First-principles data

* La10Ga5Br4 (lanthanum gallium bromide) (I4/mcm, #140): r2SCAN+rVV10 formation energy per atom -1.11 eV/atom
* LaCu5P3 (lanthanum copper phosphide) (Cmcm, #63): DFT-r2SCAN formation energy per atom -0.52 eV/atom